Calculated properties

At the HSE06 level, a neutral Zr vacancy in ZrCo4Au in F-43m (24-atom cell, from the pure elements) (remark: doubtful: it includes the strain energy of another functional's geometry) shows a formation energy E<sub>f</sub> of 2.64 eV.

In the lab, Al2O3 (phase not stated) shows a mean surface energy of 0.905 J/m² (face). According to r2SCAN, the (010) surface plane of aluminum(III) oxide (Al<sub>2</sub>O<sub>3</sub>) in C2/c (thickness t = 11.5 Å) has a specific surface energy of 1.81 J/m².

According to vdW-DF3-opt1, the Ir<sub>5</sub>Ti<sub>6</sub> (010) surface in Cmmm (thickness t = 19.0 Å) has a vacuum work function of 4.52 eV.

At the SG4 level, a neutral Ni interstitial in K2PdNiH6 in P-3m1 (30-atom cell) shows a density of states N(E) averaged over approximately E<sub>F</sub> ± 0.4 eV of 0.129 states/eV per atom.